PET-MAD-S 1.6 (machine-learned potential) predicts that MgSc4Al5 (P4/mmm) ((001) in-plane biaxial strain of -1.5%) has a strain-induced change in total energy of 1.302 meV/atom and an avg. in-plane stress (+ = tension) of -0.687 GPa.
DFT (PBEsol) gives IrAg2Ni (I4/mmm) (cell parameters taken from IrCo2Ni) a magnetic moment per atom of 0.00 μ_B/atom.
DFT-LDA predicts that V4AuAlC2 (P-6m2) has an atomic volume of 11.6 Å³ per atom.
PET-OMat-S (machine-learned potential) predicts that Ag9InSn2 (P-6m2) ((0001) in-plane biaxial strain of -1.5%) has an atomic volume of 19.4 Å³ per atom.
r2SCAN meta-GGA predicts that Hf2ZrTi3Ge2Si (Amm2) has an electronic density of states near the Fermi level (within about 0.2 eV) of 0.498 states/eV per atom.
DFT (PBEsol) predicts that NaNi2In2 (C2/m) has an atomic volume of 19.5 Å³ per atom.
HSE06 hybrid DFT gives Mg2BeZn2Te5 (I-4m2) ([110] axis strained uniaxially by -0.8%) (remark: doubtful: the cell may not be fully relaxed) a calculated band gap Eg of 2.74 eV.
rVV10+SOC gives Mo3InO9 (P6mm) a magnetic moment per atom of 0.08 μ_B/atom.
HSE06 hybrid DFT predicts that FeGe2C6P6 (P-31m) has a calculated band gap Eg of 1.28 eV.
WC predicts that Mg2CoSn (P63/mmc) (remark: doubtful: it includes the strain energy of another functional's geometry) has a heat of formation of -0.10 eV per atom.
SevenNet-l3i5+D3(BJ) (machine-learned potential) gives ScBi3Sb2Te9 (P3m1) ([11-20] axis strained uniaxially by -0.5%) a strain-induced change in total energy of 0.085 meV/atom and a uniaxial stress (+ tensile, − compressive) of -0.175 GPa.
HISS predicts that Nb5In3 (Cmmm) (cell parameters taken from Hf5In3) has a calculated band gap Eg of 0.00 eV.
optPBE-vdW predicts that NbSn (P213) has an electronic density of states near the Fermi level (within about 0.2 eV) of 0.536 states/eV per atom and an energy per atom referenced to the I4/mmm structure of -36.96 meV/atom.
r2SCAN+rVV10 predicts that PbHgSTe (I-4m2) (remark: doubtful: it includes the strain energy of another functional's geometry) has a heat of formation of -0.27 eV per atom.
PBEsol+SOC gives KUF6 (R-3) a largest local magnetic moment (spin contribution) of 0.840 μ_B and a maximum on-site orbital magnetic moment (absolute value) of 0.978 μ_B.
r2SCAN meta-GGA gives quaternary Heusler MnRhCoSn (F-43m) a heat of formation of -0.39 eV per atom.